Simulation summary

r2SCAN+rVV10 predicts that Rb₃NpSb₂Te₆ in C2/m has a Rb 4p PDOS per atom integrated over occupied states of 6.0, a centre of gravity of the occupied Rb 4p states with respect to the top of the valence band of -11.54 eV, a Np 6d PDOS per atom integrated over occupied states of 1.9, a Np 5f PDOS per atom integrated over occupied states of 4.2, a centre of gravity of the occupied Np 5f states with respect to the top of the valence band of -0.32 eV and a Sb 5s PDOS per atom integrated over occupied states of 2.0.
r2SCAN gives Mg6Pd2Pt in P-3m1 a Pd 4d PDOS per atom integrated over occupied states of 9.7, a Pd 4d-band center vs. E_F (occupied states) of -3.17 eV, a Pt 5d PDOS per atom integrated over occupied states of 9.5 and a Pt 5d-band center vs. E_F (occupied states) of -3.29 eV.
r2SCAN+U predicts that Ba₅Mn₅O₁₄ in Ama2 has a Ba 5p PDOS per atom integrated over occupied states of 5.9, a centre of gravity of the occupied Ba 5p states with respect to the top of the valence band of -10.96 eV, a Mn 3d PDOS per atom integrated over occupied states of 4.9, a centre of gravity of the occupied Mn 3d states with respect to the top of the valence band of -3.72 eV, an O 2p PDOS per atom integrated over occupied states of 5.1 and a centre of gravity of the occupied O 2p states with respect to the top of the valence band of -2.53 eV.
r2SCAN predicts that Pd8InP2 in C2/m has a Pd 4d PDOS per atom integrated over occupied states of 9.2, a Pd 4d-band center vs. E_F (occupied states) of -3.16 eV, an In 5s PDOS per atom integrated over occupied states of 1.2, an In 5s-band center vs. E_F (occupied states) of -6.28 eV, an In 5p PDOS per atom integrated over occupied states of 2.0 and an In 5p-band center vs. E_F (occupied states) of -3.45 eV.
r2SCAN predicts that Sr2RhAu3Sn4 in P-4m2 has a Sn 5p PDOS per atom integrated over occupied states of 3.1 and a Sn 5p-band center vs. E_F (occupied states) of -3.11 eV.
r2SCAN gives Ba₃Ga₂SnSi in Imm2 a Ba 5p PDOS per atom integrated over occupied states of 6.0, a Ba 5p-band center vs. E_F (occupied states) of -14.01 eV, a Ga 4s PDOS per atom integrated over occupied states of 1.2, a Ga 4s-band center vs. E_F (occupied states) of -6.54 eV, a Ga 4p PDOS per atom integrated over occupied states of 2.6 and a Ga 4p-band center vs. E_F (occupied states) of -2.58 eV.
r2SCAN gives V₈Os in I4/mmm a V 3d PDOS per atom integrated over occupied states of 4.0, a V 3d-band center vs. E_F (occupied states) of -1.46 eV, an Os 5d PDOS per atom integrated over occupied states of 7.0 and an Os 5d-band center vs. E_F (occupied states) of -3.29 eV.
r2SCAN+rVV10 predicts that CHN₅O₃ in Cc has a C 2p PDOS per atom integrated over occupied states of 2.1, a centre of gravity of the occupied C 2p states with respect to the top of the valence band of -5.16 eV, a H 1s PDOS per atom integrated over occupied states of 0.4, a centre of gravity of the occupied H 1s states with respect to the top of the valence band of -7.69 eV, a N 2p PDOS per atom integrated over occupied states of 2.8 and a centre of gravity of the occupied N 2p states with respect to the top of the valence band of -4.51 eV.
r2SCAN predicts that CeAgAsO in P4/nmm has a Ce 5d PDOS per atom integrated over occupied states of 1.6, a Ce 5d-band center vs. E_F (occupied states) of -4.47 eV, a Ce 4f PDOS per atom integrated over occupied states of 1.1, a Ce 4f-band center vs. E_F (occupied states) of -1.66 eV, an Ag 4d PDOS per atom integrated over occupied states of 9.8 and an Ag 4d-band center vs. E_F (occupied states) of -4.93 eV.
r2SCAN predicts that Ca₂MnGaSe₅ in Cmc2₁ has a Mn 3d PDOS per atom integrated over occupied states of 5.3, a Mn 3d-band center vs. E_F (occupied states) of -3.30 eV, a Ga 4s PDOS per atom integrated over occupied states of 1.0, a Ga 4s-band center vs. E_F (occupied states) of -7.86 eV, a Ga 4p PDOS per atom integrated over occupied states of 1.8 and a Se 4p PDOS per atom integrated over occupied states of 4.9.
r2SCAN+U predicts that Mg₂FeAsO₆ in R3 has an O 2p PDOS per atom integrated over occupied states of 5.2 and a centre of gravity of the occupied O 2p states with respect to the top of the valence band of -2.48 eV.
r2SCAN+rVV10 predicts that C₃H₉IN₆O in P1̄ has a C 2p PDOS per atom integrated over occupied states of 1.8, a centre of gravity of the occupied C 2p states with respect to the top of the valence band of -6.93 eV, a H 1s PDOS per atom integrated over occupied states of 0.4, a centre of gravity of the occupied H 1s states with respect to the top of the valence band of -7.84 eV, an O 2p PDOS per atom integrated over occupied states of 5.0 and a centre of gravity of the occupied O 2p states with respect to the top of the valence band of -4.58 eV.